First-principles data

Compound & Space group & System & Method & Result \\
\hline
WMoVSe6 & Cm, no. 8 & 2D sheet, 2 ML & r2SCAN+D3(BJ) & largest local spin magnetic moment μ_spin 0.942 μ_B \\
TaRuRh2 & P4/mmm, no. 123 & - & r2SCAN+SOC & density of states within about 0.4 eV of the Fermi energy 0.732 states/eV per atom \\